Simulation summary

anatase TiO2 (I41/amd), N on O's site next to interstitial H, charge 0, atom: Ti with 5 O at 1.89 to 2.01 Å, 1 N at 2.00 Å and 1 H at 2.38 Å, 2.0 Å from the defect; HSE06 ΔSCF on r2SCAN geometries (remark: such values missed their lab check, which had only other elements); core-level Ti 2p binding-energy shift (relative to the perfect crystal): -0.37 eV